{"formula": "SrCo2Sb2", "sg": "I4/mmm", "case": "(101) surface, 12.0 Å film", "xc": "DFT-PBEsol", "net magnetization [μ_B/atom]": 0.16}
{"formula": "RhMnTiGe", "sg": "F-43m, #216", "case": "(110) surface, t_film = 6.3 Å", "xc": "DFT-PBEsol", "net magnetization [μ_B/atom]": 0.45}
{"formula": "Mn3Fe2Co2", "sg": "R3m", "case": "(11-20) surface, 6.0 Å film", "xc": "DFT-PBEsol", "remark": "doubtful", "net magnetization [μ_B/atom]": 0.48}
{"formula": "Co5Fe", "sg": "P4/mmm, #123", "xc": "DFT-HSE06", "net magnetization [μ_B/atom]": 2.04}
{"formula": "InNi2U2", "sg": "P4/mbm, #127", "case": "(100) surface, t_film = 3.7 Å", "xc": "BEEF-vdW", "net magnetization [μ_B/atom]": 0.93}
{"formula": "Al4CrHf", "sg": "Pmma, #51", "xc": "DFT-HSE06", "net magnetization [μ_B/atom]": 0.32}
{"formula": "NbWCo6", "sg": "Pmm2", "xc": "DFT-r2SCAN", "net magnetization [μ_B/atom]": 0.76}
{"formula": "CuNpPO", "sg": "P4/nmm, #129", "case": "(100) surface, t_film = 3.7 Å", "xc": "DFT-HSE06", "net magnetization [μ_B/atom]": 0.78}
{"formula": "KPrTe2", "sg": "R-3m", "xc": "DFT-r2SCAN", "net magnetization [μ_B/atom]": 0.50}
{"formula": "MnWTa2", "sg": "Fm-3m, #225", "case": "(110) surface, t_film = 8.8 Å", "xc": "DFT-PBEsol", "net magnetization [μ_B/atom]": 0.23}
{"formula": "V3CaO8", "sg": "C2/m, #12", "xc": "DFT-HSE06", "net magnetization [μ_B/atom]": 0.08}
{"formula": "Al2Co2Ti", "case": "(100) thin film, with a thickness of about 11 Å", "xc": "EV93", "net magnetization [μ_B/atom]": 0.32}